At the PBEsol ΔSCF on r2SCAN geometries level, a Cl–Ga defect pair (Cl_{O}–Ga_{Zr}) in m-ZrO2 (charge 0, on the O site with 3 Zr at 2.05 to 2.16 Å, atom: Cl with 1 Ga at 2.31 Å, 2 Zr at 2.49 to 2.53 Å and 7 O at 2.70 to 2.97 Å, part of the defect) (remark: such values missed their lab check, which had only other elements) shows a ΔE_B(Cl 2p) relative to Cl_O (q = +1) of -0.36 eV.